Calculations on interstitial O next to interstitial O in α-Al2O3 (R-3c) (charge +1, spin 1/2, about C1 symmetry, nucleus: Al with 6 O at 1.77 to 2.16 Å, 2.85 Å from the atom with the most spin) with r2SCAN on HSE06 geometries yield a quadrupole coupling constant CQ(²⁷Al) of -10.1 MHz and a spin density integrated over the atom's Voronoi cell of 0.002 electrons.
With PBEsol on HSE06 geometries, we obtain for the Oᵢ defect in w-aluminum nitride (charge -1, spin 1/2, about Cs symmetry, nucleus: Al with 4 N at 1.91 to 1.96 Å and 1 O at 1.95 Å, 1.91 Å from the atom with the most spin, mean of 2 alike) (remark: this charge is never the stable one) a quadrupole coupling constant CQ(²⁷Al) of -5.52 MHz and a spin density integrated over the atom's Voronoi cell of 0.001 electrons.